compound	symmetry	case	method	result
SrZn2Al5	Immm	Ga substituting for Al (7-fold site), 1 in 20	PBEsol	density of states within about 0.4 eV of the Fermi energy 0.294 states/eV per atom
Fe4CoPt2Ni(110) surface	P4mm	film thickness 9.4 Å	PBEsol	E_vac − EF 4.9 eV